formula, symmetry, case, method, result
cubic PaRu3Be intermetallic, "Pm-3m, cubic", spin-restricted, DFT (r2SCAN), compression modulus 216 GPa
orthorhombic strontium gallium phosphide (Sr3GaP3), "Cmce, orthorhombic", -, "the study of doping limits (r2SCAN+rVV10, against HSE06's band edges)", p-type doping limit relative to the valence band maximum -0.15 eV; n-type doping limit below the CBM -0.15 eV